reaction Ru(chd)* → Ru* + chd* on Ru(0001) precovered with 1.9 C6H6 per nm², 1.59 nm² cell, chd: 1,3-cyclohexadiene | harmonic transition-state theory on RPBE//rev-vdW-DF2 (remark: the saddle is mainly another motion than the bond's breaking) | log10 of the forward rate constant in s⁻¹ (200 °C): -19.2 | log10 of the forward rate constant in s⁻¹ (300 °C): -13.8 | log10 of the forward rate constant in s⁻¹ (400 °C): -10.0 | log10 of the backward rate constant in s⁻¹ (300 °C, per site at unit coverages): -0.5
*AlH3Cl → *AlH3 + *Cl over Mo(110) | harmonic transition-state theory on r²SCAN+rVV10//rev-vdW-DF2 (remark: the same calculation in rev-vdW-DF2 missed its lab check on barriers; a bond is so stretched that an adsorbate may be little more than its pieces) | log10 of the forward rate constant in s⁻¹ (200 °C): 8.7 | log10 of the forward rate constant in s⁻¹ (300 °C): 9.3 | log10 of the forward rate constant in s⁻¹ (400 °C): 9.7